First-principles data

Task: estimate the r2SCAN meta-GGA result for hexagonal GaAu2Mg (space group #194) (under biaxial strain of +0.5% in the (11-20) plane).
Answer: density of states within about 0.2 eV of the Fermi level 0.206 states/eV per atom, energy relative to the unstrained cell 0.350 meV/atom and mean in-plane stress, positive in tension 0.727 GPa

Q: What does r2SCAN meta-GGA give for rhombohedral Al3Cu3Ru (space group #160) (uniaxial [11-20] strain of +2%)?
A: The density of states within about 0.2 eV of the Fermi level is 0.504 states/eV per atom, the energy relative to the unstrained cell is 1.119 meV/atom and the uniaxial stress, positive in tension is 1.596 GPa.

Task: estimate the HSE06 hybrid DFT result for tetragonal ordered Cs0.5Rb0.5F2 (space group #123) (remark: doubtful: it includes the strain energy of another functional's geometry).
Answer: energy relative to the Cmmm order -0.863 meV/atom

Q: What does HSE06 hybrid DFT give for karrooite (Ti2MgO5) ([010]–[100] shear strain: +3.6%)?
A: The calculated smallest direct gap is 4.493 eV.
In experiments on unstrained Ti2MgO5 (Cmcm), the band gap is 3.6 eV (298 K).

Q: What does HSE06 hybrid DFT give for hexagonal GaSn2Ti3Zr3 (space group #189)?
A: The formation energy is -0.6 eV/atom.

Task: estimate the DFT (PBEsol) result for tetragonal NiCo5MoTa (space group #123).
Answer: density of states within about 0.2 eV of the Fermi level 0.814 states/eV per atom, spin polarisation near the Fermi level -3.12 % and largest spin moment on one atom 0.235 μB

Task: estimate the MACE-MPA-0 (machine-learned potential) result for rhombohedral Rh3Ti2Y2 (space group #166).
Answer: bulk modulus 56 GPa

Task: estimate the HSE06 hybrid DFT result for monoclinic SnSc6GeS4 (space group #12) (remark: doubtful: it includes the strain energy of another functional's geometry).
Answer: formation energy -1.6 eV/atom

Q: What does HSE06 hybrid DFT give for tetragonal PtFeHf2Sb2 (space group #122) (under biaxial strain of +1.2% in the (001) plane)?
A: The calculated band gap is 1.6 eV.

Q: What does PET-OMat-S (machine-learned potential) give for hexagonal Ni2Co3Ba (space group #191) (remark: without LO-TO splitting)?
A: The highest zone-center phonon is 227 cm-1.

Q: What does DFT (PBEsol) give for anticotunnite Li2O (uniaxial [001] strain of -1.5%)?
A: The hole mass (harmonic mean over directions) is 1.507 m_e, the energy relative to the unstrained cell is 0.989 meV/atom and the uniaxial stress, positive in tension is -2.089 GPa.

Q: What does r2SCAN meta-GGA give for wurtzite InAs (space group P63mc) (+2.25% shear strain between [0001] and [1-100])?
A: The mean distance to the nearest neighbour is 2.639 Å, the shortest distance from As to its first shell of neighbours is 2.638 Å and the longest distance from As to its first shell of neighbours is 2.653 Å.

Task: estimate the r2SCAN meta-GGA result for RbCuSi2 (space group P42/mmc).
Answer: formation energy 0.6 eV/atom

Task: estimate the PET-OMat-S (machine-learned potential) result for Cd3SnZnSe5 (space group R3m).
Answer: formation energy -0.4 eV/atom

Q: What does DFT (PBEsol) give for tetragonal Ga4CoSc5 (space group #123) (under biaxial strain of -3% in the (001) plane) (remark: doubtful)?
A: The energy relative to the unstrained cell is 7.218 meV/atom.

Task: estimate the DFT (PBEsol) result for Hf3IrHg2Al3 (space group P-62m) (at 12 GPa).
Answer: volume 17 Å³/atom

Task: estimate the SevenNet-l3i5 (machine-learned potential) result for PdAg2CuSn2 (space group Immm) (remark: without LO-TO splitting).
Answer: highest zone-center phonon 159 cm-1

Task: estimate the r2SCAN meta-GGA result for tetragonal CuRbC2 (space group #123).
Answer: median energy of the optical transitions 4.402 eV

Task: estimate the r2SCAN meta-GGA result for trigonal AlHgCsF6 (space group #149) (remark: doubtful: two programs disagree under PBEsol).
Answer: hole mass (harmonic mean over directions) 6.586 m_e

Task: estimate the r2SCAN meta-GGA result for orthorhombic IrNi3 (space group #71).
Answer: formation energy 0.1 eV/atom

Task: estimate the SevenNet-l3i5 (machine-learned potential) result for rhombohedral La3TeO3 (space group #148).
Answer: elastic constant C44 31.87 GPa, Poisson's ratio (Hill average) 0.290, longitudinal speed of sound in a polycrystal 4.205 km/s, transverse speed of sound in a polycrystal 2.287 km/s and elastic Debye temperature 261.6 K

Task: estimate the r²SCAN+D3(BJ) result for LiAgAl2Se4 (space group I-4).
Answer: electron effective mass 0.22 m_e

Task: estimate the HSE06 hybrid DFT result for trigonal IrGe4 (space group #152) (-4.5% biaxial (0001) strain at constant perpendicular cell length).
Answer: density of states within about 0.4 eV of the Fermi level 0.194 states/eV per atom, energy relative to the unstrained cell 72.77 meV/atom and mean in-plane stress, positive in tension -16.56 GPa

Q: What does r2SCAN meta-GGA give for CsRb2PO4 (space group I-42m)?
A: The electron effective mass is 0.46 m_e.

Task: estimate the DFT (PBEsol) result for cubic VNbBr6 (space group #225) (2 GPa).
Answer: magnetic moment 0.2 μB/atom

Q: What does HSE06 hybrid DFT give for CrSb2O6 (space group P42/mnm)?
A: The calculated band gap is 0.0 eV.

Task: estimate the DFT (PBEsol) result for Fe3Co4Si (space group I41/amd).
Answer: volume 11 Å³/atom

Q: What does HSE06 hybrid DFT give for rhombohedral GaAlAu2O4 (space group #166)?
A: The calculated band gap is 1.4 eV.

Task: estimate the DFT (PBEsol) result for monoclinic MgSb4 (space group #14).
Answer: density of states within about 0.2 eV of the Fermi level 0.169 states/eV per atom, shear modulus (Hill average) 15.98 GPa, Young's modulus (Hill average) 41.59 GPa, Poisson's ratio (Hill average) 0.301, longitudinal speed of sound in a polycrystal 3.196 km/s and transverse speed of sound in a polycrystal 1.705 km/s

Q: What does r²SCAN+rVV10 give for cubic Cu2Ge (space group #225) (remark: doubtful: it includes the strain energy of another functional's geometry)?
A: The formation energy is 0.2 eV/atom.

Task: estimate the HSE06 hybrid DFT result for monoclinic ZrMgNa2SeS3 (space group #6).
Answer: calculated band gap 1.7 eV

Q: What does HSE06+D3(BJ) give for orthorhombic AgC4N3 (space group #46)?
A: The calculated smallest direct gap is 4.726 eV and the median energy of the optical transitions is 8.299 eV.